First-principles data

With DFT-r2SCAN, we obtain for a pair made of the Ga self-interstitial and P incorporated on the N sublattice in wurtzite gallium(III) nitride (q = +3) (remark: such values missed their lab check, which had only other elements) an initial-state Ga 2p core-level binding-energy shift relative to the perfect crystal, averaged over 2 atoms 3.6 Å from the defect center of 1.54 eV.
With DFT-r2SCAN, we obtain for In incorporated on the Ga sublattice in β-gallia (C2/m) (defect charge 0, Ga site with CN = 6, host d(Ga–O) = 1.94–2.07 Å) (remark: such values missed their lab check, which had only other elements) an initial-state Ga 2p core-level binding-energy shift relative to the perfect crystal, averaged over 2 atoms 3.1 Å from the defect center of -0.04 eV, an initial-state Ga 2p core-level binding-energy shift relative to the perfect crystal, averaged over 2 atoms 3.2 Å from the defect center of 0.01 eV, an initial-state Ga 2p core-level binding-energy shift relative to the perfect crystal, averaged over 3 atoms 3.3 Å from the defect center of 0.00 eV, a Ga 2p initial-state CLS (binding-energy scale, perfect-crystal reference) of one atom at a distance of 3.4 Å from the defect centre of -0.04 eV and a Ga 2p initial-state CLS (binding-energy scale, perfect-crystal reference) of one atom at a distance of 4.6 Å from the defect centre of 0.06 eV.
Calculations on a pair made of Al incorporated on the Zn sublattice and Al incorporated on the Ga sublattice in indium gallium zinc oxide (P2/m) (net charge +1, row-wise ordering of Ga and Zn atoms) with DFT-r2SCAN (remark: such values missed their lab check, which had only other elements) yield an initial-state ΔE_B(Ga 2p), defective minus perfect crystal, for a single atom 2.8 Å from the defect centre (lower signed value of 2 site types there) of 0.39 eV, a Ga 2p BE shift vs. defect-free bulk in the initial-state approximation (single atom 2.8 Å from the defect centre, higher-valued of 2 environments at this distance) of 0.56 eV, a Ga 2p initial-state CLS (binding-energy scale, perfect-crystal reference) of one atom at a distance of 3.6 Å from the defect centre of 0.55 eV, a Zn 2p initial-state CLS (binding-energy scale, perfect-crystal reference) of one atom at a distance of 3.6 Å from the defect centre of 0.44 eV, an initial-state ΔE_B(Zn 2p), defective minus perfect crystal, for a single atom 4.3 Å from the defect centre (lower signed value of 2 site types there) of 0.34 eV and a Zn 2p BE shift vs. defect-free bulk in the initial-state approximation (single atom 4.3 Å from the defect centre, higher-valued of 2 environments at this distance) of 0.46 eV.